stack of two identically oriented GaSe monolayers with a lateral offset midway between those of AbbA BccB and AbbA CaaC, under a normal load of 8 GPa, stacking sequence read from the bottom, uppercase = anion by rev-vdW-DF2 (remark: not checked against measurements; sensitive to the choice of valence shells) => enthalpy (energy) relative to the AbbA BccB stacking 85.06 meV per unit cell, d_int (distance between the layers' facing atomic planes) 2.655 Å